Computed values

Q: What does GGA-PBEsol give for interfacial Li in the Cu(111)/N-TiN(111) coincidence interface (N-terminated TiN) (one solute atom per 0.66 nm², matched at 4:3 surface cells, rotated by 30°, TiN strained by -2.4% and -2.4%) (remark: the same calculation in r2SCAN missed its lab check; an idealized interface, with no sites tried inside the TiN)?
A: The Rice-Wang change in the work of separation per solute atom (negative if embrittling) (solute on the Cu fracture surface) is 0.25 eV.

Q: What does HSE06 give for the complex formed by a C atom occupying an O lattice site and a C atom occupying a Si lattice site in α-quartz silica (in its lowest form at each charge) (remark: depends on the cell's size; not checked against measurements)?
A: The change in formation energy at a hydrostatic volume change of -1.5% (charge 0) is -41 meV, the change in formation energy at a hydrostatic volume change of +1.5% (charge 0) is 58 meV, the change in formation energy at -2% biaxial strain in the (001) plane (charge 0) is -249 meV, the change in formation energy at +2% biaxial strain in the (001) plane (charge 0) is 387 meV, the change in formation energy at -1% strain under uniaxial stress along [100] in the most favourable orientation (charge 0) is -116 meV and the change in formation energy at +1% strain under uniaxial stress along [100] in the most favourable orientation (charge 0) is 29 meV.

Q: What does rev-vdW-DF2 give for IrCl3 adsorbed on Ir(111) precovered with 9.7 O per nm² (1.03 nm² cell) (remark: the layer rearranges into a higher form than its reference, and a lower one may exist; the search may have missed a lower arrangement of the layer)?
A: The net Bader charge on the adsorbate is -0.24 e, the work function change on adsorption is 0.20 eV and the highest harmonic wavenumber of the adsorbate is 362 cm-1.

Task: estimate the HSE06 on r2SCAN geometries result for an O atom (bonded to 1 Ga and 2 Zn; 2.50 Å from the defect) at interstitial H (charge -1; as H on metal; nearest metals Ga at 1.7 Å, Zn at 1.8 Å, Ga at 2.2 Å, Zn at 3.0 Å and Ga at 3.1 Å) in amorphous Ga-Zn oxide (Ga:Zn = 2:1) (remark: such values missed their lab check; a learned potential made the glass; usually not the lowest form at this charge; the sign means little, as η is near 1).
Answer: quadrupole coupling C_Q of ¹⁷O -5.06 MHz